Computed values

## VNiF4 (Cmmm, orthorhombic)
LDA+U, by the generalised Bloch theorem results
GBT spin-spiral energy gain ΔE vs. the lowest collinear state: 0.0 meV per magnetic atom